According to DFT-PBEsol, Bi$_{2}$SbTe$_{3}$ [P-3m1, no. 164] (-2.4% (0001) biaxial strain) has an average volume per atom of 31.5 A^3/atom.
According to DFT-r2SCAN, a nanosheet of W$_{3}$MoS$_{7}$Te (under an in-plane biaxial strain of +1.2%) has a conduction-band effective mass of 0.34 m₀.